F on O's site in amorphous InGaZnO4 of low density (5.24 g/cm³) (at an O site originally bonded to Ga at 1.86 Å, Ga at 1.88 Å, Zn at 2.04 Å) was studied in HISS (remark: a learned potential made the glass; not checked against measurements; one site in one model; a lower form exists), where its Fermi level, counted upwards from the conduction band minimum, at which the ion takes two electrons and parts into a neutral O vacancy and a distant ion (charge +1) equals 0.37 eV. the aqueous conversion of [Zn(C3H4N2)3(H2O)3]²⁺ (octahedral, singlet, ligand bound by 3 ring N, protonated at ring N ×3) to [Zn(C3H4N2)3(H2O)]²⁺ (tetrahedral, singlet, ligand bound by 3 ring N, protonated at ring N ×3) (balanced by liquid water; ligand, in any protonation state: imidazole) was studied in LC-ωPBE-D3(BJ)/SMD//B3LYP-D4 with no outer waters (remark: not checked against measurements), where its standard free energy change ΔG° at 25 °C equals -33.9 kJ mol⁻¹. Within LDA on r²SCAN+rVV10 geometries, an unsupported 6-cation-layer ZrO2 (101) slab cleaved from the tetragonal P42/nmc phase (indexed on a 3.6 × 3.6 × 5.2 Å cell, with 2 H2O taken up on each face, doped with 1 Sr for Zr and 1 O vacancy per 45 Å² cell, dopants in the second cation layer) (remark: not checked against measurements; includes a lasting rearrangement of the host) is found to have a dopant formation energy with rock-salt SrO as source and monoclinic ZrO2 as sink of -0.560 eV per Sr. the transition state of the gas-phase protolysis GeHI3 + HI → GeI4 + H2 (singlet path) was studied in ωB97X-D3(BJ), where its bond-breaking Ge···H distance equals 1.78 angstrom, its bond order (Mayer) of the Ge–H bond undergoing cleavage equals 0.38, its bond-breaking H···I distance equals 2.05 angstrom, its bond order (Mayer) of the H–I bond undergoing cleavage equals 0.30, its length of the developing germanium–iodine bond equals 2.96 angstrom and its Ge–I Mayer bond order (forming bond) equals 0.58. The recoil ejection of AlCl from the surface of initially bare Al(111), then modified (added Cl: 1.2 per nm²) (kick along the outward normal to the group fragment of 1 Al and 1 Cl as a whole, which has 6 Al-Al bonds to the surface and whose Al lies 2.18 Å below the highest atom, 0.83 nm² cell at 0 K) was studied in r²SCAN molecular dynamics (remark: not checked against measurements), where its outward kinetic energy left to the fragment of 1 Al and 1 Cl once it has escaped (estimated after a recoil of 2.819 eV) equals 0.03 eV, its outward kinetic energy left to the fragment of 1 Al and 1 Cl once it has escaped (estimated after a recoil of 2.974 eV) equals 0.19 eV and its outward kinetic energy left to the fragment of 1 Al and 1 Cl once it has escaped (estimated after a recoil of 3.701 eV) equals 0.96 eV. Within HSE06 ΔSCF on r²SCAN+rVV10 geometries, a surface Si atom (bonded to 3 N, and to Cl of the adsorbate; 0.3 Å below the adsorbate-free surface's top heavy atom; Si-N 1.70 to 1.76 Å, Si-adsorbate Cl 2.08 Å) beside intact adsorbed TaCl5 on bare (0001) β-Si3N4 (θ = 0.67 nm⁻²) (remark: its lab check passed, but had no case like this; the surface is metastable, as it has a lower form; partly dissociated, with a bond stretched by over 18%) is found to have a Si 2p3/2 core-level binding energy (CLBE, from the surface's pre-adsorption vacuum level, aligned to one measured peak) of 108.17 eV and a ΔE_B(Si 2p3/2) relative to the substrate line of 1.36 eV. The complex formed by a strontium-on-hafnium substitution and a tantalum-on-hafnium substitution in o-HfO2 (Pca21, orthorhombic) (charge 0, spin 1/2, about C1 symmetry, nucleus: Sr with 8 O at 2.31 to 3.05 Å, part of the defect, 2.32 Å from the atom with the most spin) was studied in HSE06 (remark: this charge is never the stable one; the electron may be partly the host's own; the sign means little, as η is near 1), where its ⁸⁷Sr QCC (eQV_zz/h) equals -40.9 MHz and its asymmetry parameter η equals 0.97. the gas-phase dissociative electron attachment e⁻ + SbCl2(OtBu) → SbCl2 + OtBu⁻ was studied in r²SCAN-D4//ωB97X-D3(BJ) (remark: not checked against measurements), where its thermochemical threshold at 0 K equals 1.24 eV. thermal ALD of Ru on Ru(0001) from Ru(hfac)2(CO)2, then HCOOH (doses: 10 Pa for 2 s then 100 Pa for 10 s, with 5 s purges, hfac: hexafluoroacetylacetonate) was studied in a mean-field microkinetic model on rev-vdW-DF2 (worse than guessing on published processes) (remark: this model missed its lab check; the model has no sink for the precursor's carbon, so any that stays limits growth; no growth of Ru, with solid C favoured; that may be false, as this functional puts deposition too far uphill), where its net GPC (Ru, 100 °C) equals 0.00 atoms/nm² and its net GPC (Ru, 200 °C) equals 0.026 atoms/nm². Within optB88-vdW//rev-vdW-DF2, the elementary step HCl* → Cl* + H* on the Si-terminated TaSi2(10-12) surface bearing 5.9 pre-adsorbed Si per nm² (in-plane cell area 1.53 nm²) (remark: not checked against measurements; the search may have missed a lower arrangement of the layer) is found to have a ΔE_r (each adsorbed species calculated separately) of -1.19 eV. Within HISS, Mg on Al's site next to interstitial H in alpha-Al2O3 (R-3c) (net spin 1 μB at charge +1 and 0 μB at charge 0, in a metastable form at charge +1) (remark: one charge is never the lowest (negative U); such barriers missed their lab check, and real ones can be far lower) is found to have a classical hole trapping barrier from configuration-coordinate potential energy curves, defect charge 0 before capture of 0.13 eV. Within HSE06 on r²SCAN geometries, Cl-doped cubic SrTiO3 (Pm-3m) with 4.17% of the O sites substituted (2.1×10²¹ cm⁻³) (periodically doped with neutral impurities, r2SCAN cell parameters from before doping, excluding SOC) (remark: this method missed its lab check; forms that distort the whole host were lower) is found to have a theoretical shift in band-gap energy when the undoped host is given as many electrons, balanced by a uniform positive background charge of 0.125 eV, an electron effective mass from the plasma frequency (undoped host in jellium, same n) of 0.715 m_0 and a Drude plasma frequency of the pristine host with the same electron concentration and a uniform compensating background of 2.01 eV. perovskite BaTiO3 with 1 Zn substituting for Ti and 1 O vacancy per 8 formula units (zero-stress geometry with Cm symmetry, lowest-energy atomic arrangement found, axes chosen so that a_pc ≤ b_pc ≤ c_pc) was studied in PBEsol (remark: not checked against measurements; the cell is polar, so this may be a frozen ferroelectric's response; includes local shifts around the defects), where its ionic polarization P_ion (nominal charges) equals 12.7 μC/cm². A Zn atom (bonded to 3 O; to 4 O without the defect; 1.64 Å from the defect) at an O vacancy (charge 0; the missing O was bonded to 1 In and 2 Zn; nearest metals Zn at 1.6 Å, Zn at 1.6 Å, In at 1.9 Å, Zn at 3.3 Å and Zn at 3.4 Å) in non-crystalline In-Zn oxide of metal composition In:Zn = 1:2 was studied in HSE06 on r²SCAN geometries (remark: such values missed their lab check; a learned potential made the glass), where its ⁶⁷Zn quadrupole coupling constant (C_Q) equals 19.7 MHz. Within DD-PBE0 on HSE06 geometries, the complex formed by a sulfur-on-nitrogen substitution and a gallium monovacancy in GaN (charge -1, spin 1/2, about C1 symmetry, nucleus: Ga with 4 N at 1.94 to 1.95 Å, 4.73 Å from the atom with the most spin) is found to have a C_Q(⁶⁹Ga) of -2.05 MHz and a net spin within the atom's Voronoi cell of 0.003 electrons. ZrCp2Cl2 adsorbed on Al-terminated D023-ZrAl3(110) was studied in rev-vdW-DF2, where its ΔZPE of adsorption equals 0 eV, its net QTAIM charge on the adsorbate equals -0.55 e, its ΔΦ_ads at an area of 2.45 nm² per adsorbate equals -0.79 eV and its highest harmonic vibrational frequency of the adsorbate equals 3157 cm-1.